First-principles data

V4Cr2Mn3 (space group P-3m1), (10-11) surface, 12.6 Å film | PET-OMat-S (machine-learned potential) | surface formation energy: 3.1 J m-2
orthorhombic titanium germanide (TiGe) (space group Cmcm), (001) face, t_film = 5.5 Å | r2SCAN+SOC (remark: doubtful: it includes the strain energy of another functional's geometry) | surface formation energy: 1.5 J m-2
hexagonal neptunium(III) bromide (0001) (space group P6_3/m), t_film = 8.7 Å | LDA+U (remark: doubtful: it includes the strain energy of another functional's geometry) | surface formation energy: 0.5 J m-2
trigonal Ni-Au-Cu-Sn compound Ni3Au2CuSn6 (10-10) (space group P-3m1), t_film = 7.0 Å | HSE06 (remark: doubtful: it includes the strain energy of another functional's geometry) | surface formation energy: 1.0 J m-2